## VCr2O6 (space group P42/mnm)
SevenNet-l3i5 (machine-learned potential) results
volume: 10.2 Å3/atom

## Cs₂O (112̄0) surface (space group R3̄m), 8.5 Å thick layer
HSE06@PBE results
calculated bandgap: 1.88 eV
measured: bulk Cs2O (R-3m): band gap 2.0 eV

## NbVO5 (space group Cm), (010) surface, 9.2 Å film
GGA-PBE results
calculated minimum direct band gap: 1.826 eV

## zinc-blende ScN, Pb_{Sc} center, 1/16 substitution
PET-OMat-S+D3(BJ) (machine-learned potential) results
substitutional energy: 4.89 eV